Calculated properties

- reaction Rh(acac)(cod)* → Rh(cod)* + acac* on Rh(111) precovered with 0.6 acac per nm², 1.57 nm² cell, acac: acetylacetonate, cod: 1,5-cyclooctadiene: optB88-vdW//rev-vdW-DF2 (remark: the same calculation in rev-vdW-DF2 missed its lab check on clean surfaces' barriers; DFT didn't follow the whole path; the clean surface's value is doubtful) change in apparent activation energy relative to the clean surface, both measured from the gas phase -0.04 eV